compound, space group, functional, remark, formation energy [eV/atom]
Ti5C2N3, P-6m2, PET-OMat-S (machine-learned potential), -, -0.9
SnZn₄Se₂Te₃, R3m, PET-OMAD-S (machine-learned potential), -, -0.3
Hf₃PdAg₂, P4/mmm, DFT (r2SCAN), -, -0.1
Ta₆AlGa, Pm-3, hybrid DFT (HSE06), doubtful: it includes the strain energy of another functional's geometry, -0.1
MgSc₃C, Pm-3m, LAK, -, -0.4
Ti₂RhZn, Fm-3m, LAK, doubtful: it includes the strain energy of another functional's geometry, -0.4
Pt₈Co₂ZnHg, I4/mmm, hybrid DFT (HSE06), -, -0.3
BaPtS, P6₃/mmc, DFT (LDA), doubtful: it includes the strain energy of another functional's geometry, -1.2
orthorhombic silver aluminate, -, AM05, -, -1.9
In2SeBr2Cl2, Fmmm, MACE-MPA-0 (machine-learned potential), -, -0.6
Sb₄SSe₅, C2/m, DFT-PBEsol, -, -0.2
HfRu₃B, Pm-3m, DFT (LDA), -, -0.4